{"compound": "Ba2P", "space_group": "#227", "method": "HSE06", "theoretical band gap [eV]": 0.00}
{"compound": "Ba2ZnNAs(010) surface", "space_group": "#11", "system": "film thickness 6.2 Å", "method": "HISS", "theoretical band gap [eV]": 0.87}
{"compound": "SrTeO4", "space_group": "C2/c", "method": "PBEsol", "theoretical band gap [eV]": 1.49}
{"compound": "RbNaZnS2(001) surface", "space_group": "#15", "system": "film thickness 10.6 Å", "method": "LDA", "theoretical band gap [eV]": 1.90}